Calculated properties

monoclinic Mn3Si3O10 [C2/c, No. 15] by r2SCAN+U => bulk over shear modulus 1.46, longitudinal sound speed 6.51 km/s, transverse sound speed 3.89 km/s, mean sound speed 4.31 km/s, Debye temperature 564 K, minimum lattice thermal conductivity 1.5 W/(m K)